DFT results

According to r2SCAN+rVV10, triclinic C₇H₁₅ClN₂O₄ [P1] has a number of electrons in occupied 2p states per N atom of 3.4, a VBM-referenced center of mass of the occupied N 2p partial DOS of -5.42 eV, a number of electrons in occupied 3p states per Cl atom of 1.4 and a VBM-referenced center of mass of the occupied Cl 3p partial DOS of -8.06 eV.

According to r2SCAN+rVV10, triclinic C₅H₈BrIN₂OS [P1̄] has a number of electrons in occupied 4p states per Br atom of 5.5 and a VBM-referenced center of mass of the occupied Br 4p partial DOS of -1.12 eV.